Calculated properties

BiSbSeTe2, neutral Se-on-Sb antisite in a sheet, 20-atom cell, from the pure elements by SevenNet-0 (machine-learned potential) => formation enthalpy 0.72 eV